{"compound": "fluorinated α-Al2O3(0001), with 10.2 F per nm²", "system": "reaction AlBr* + F* + HBr(g) → AlBr2* + HF(g) at a top Al atom (originally bonded to 3 F and 3 O), in a rebuilt form of the surface, 1.37 nm² cell", "method": "rev-vdW-DF2//r2SCAN+rVV10", "remark": "not checked against measurements; the starting site has a lower form; the surface has many rebuilt forms, and lower ones may exist", "ΔE_uptake of the ligand [eV]": 0.33}
{"compound": "reaction Rh(C2H4)2(acac)(g) + 19/2 O3(g) → Rh(s) + 2 C2H4(g) + 3 CO2(g) + 2 CO(g) + 19/2 O2(g) + 7/2 H2O(g)", "system": "acac: acetylacetonate", "method": "r2SCAN+rVV10//rev-vdW-DF2", "remark": "this method missed its lab check, putting depositions too far uphill", "reaction energy without zero-point or thermal corrections [eV]": -33.54, "reaction free energy at 200 °C with each gas at 1 bar [eV]": -40.43, "reaction free energy at 300 °C with each gas at 1 bar [eV]": -41.84, "reaction free energy at 400 °C with each gas at 1 bar [eV]": -43.21}